DFT results

Ti₄FeRh [P4/mmm] (uniaxially strained by -0.5% along [110]) was studied in r2SCAN, where its average transverse strain equals 0.162 %.

BaAl₂ZrO₆ [P2₁/c] was studied in mBJ, where its effective mass of electrons equals 1.30 m0.